Calculated properties

Ir1 O8 Ti3 (#113)
functional: r2SCAN+U
theoretical band gap: 0.28 eV

(011) lead aluminate surface (#40)
functional: r2SCAN
surface energy: 1.22 J/m2

Tc2 Y1 (#227)
functional: r2SCAN
shear modulus: 10 GPa
Young's modulus: 30 GPa

Br6 Si4 Te1 (#82)
functional: r2SCAN+rVV10
density: 2.87 g/cm³
energy above competing phases: 75 meV/atom
cohesive energy: 3.32 eV/atom

F2 N1 Zr2 (#164)
functional: r2SCAN
theoretical band gap: 0.00 eV

(10-11) Al1 La3 N1 surface (#194)
functional: r2SCAN
work function: 2.93 eV

nickel dichromate (#2)
functional: r2SCAN+U
bulk modulus: 13 GPa

S35 Ta1 Tc1 W17 (#8)
functional: r2SCAN+rVV10
volume: 18.0 Å³/atom

α-Ga2O3 (R-3c), bands: hse06, direction: fastest, kelvin: 300, field: 100, length: 50
functional: ensemble Monte Carlo (on r2SCAN's valleys corrected by HSE06)
maximum drift velocity of electrons: 2.74 10⁷ cm/s
field at which electrons reach 90% of their maximum velocity: 340 kV/cm
field at the electrons' peak velocity: 450 kV/cm
fall of the electrons' velocity between the field of its maximum and twice that field: 31 %
drift velocity of electrons at 100 kV/cm: 1.46 10⁷ cm/s
mean energy of electrons at 100 kV/cm: 0.060 eV

Cr2 F12 Mg3 (#18)
functional: r2SCAN
net moment: 0.00 μB/atom

C3 Hf1 N1 Ti3 (#160)
functional: r2SCAN
bulk modulus: 261 GPa

Cu3TaSeS3 (R3m), Ni on Cu's site
functional: the study of a defect (r2SCAN, against HSE06's band edges)
defect's formation energy in mid-gap, under the growth that favours it: 0.42 eV

Co1 Ga1 Nb4 (#6)
functional: r2SCAN
bulk modulus: 178 GPa

Cu1 P15 (#11)
functional: the study of doping limits (r2SCAN+rVV10, against HSE06's band edges)
n-type doping limit below the conduction-band bottom: 1.18 eV

Sm3Au3Sb4 (I-43d)
functional: r2SCAN+rVV10
remark: 4f moments left out
net moment: 0.00 μB/atom

Fe1 Ga1 Ge1 Ir1 (#216)
functional: r2SCAN
density: 11.93 g/cm³
energy above competing phases: 249 meV/atom
cohesive energy: 4.70 eV/atom
states at Fermi level: 0.35 per eV per atom

Cu18 Ga7 Hf1 In9 Mn1 O36 (#156)
functional: r2SCAN
shear modulus: 44 GPa
Young's modulus: 120 GPa

orthorhombic scandium molybdate
functional: r2SCAN+U
theoretical band gap: 4.08 eV

B2 O6 Sn1 Zn1 (#148)
functional: r2SCAN+rVV10
net moment: 0.00 μB/atom

Cu3MnS4 (P-43m), (100) surface
functional: r2SCAN
surface energy: 0.54 J/m2

Al12 Ba3 S20 (#6)
functional: r2SCAN
bulk modulus: 36 GPa

(010) Al5 Re3 Sm4 surface (#38)
functional: r2SCAN
surface energy: 1.53 J/m2

As5 Be1 Ga4 Li1 (#82)
functional: r2SCAN
energy of formation: -0.45 eV/atom

C1 Tc3 (#187)
functional: PBEsol
density: 10.70 g/cm³
energy above competing phases: 28 meV/atom
states at Fermi level: 0.57 per eV per atom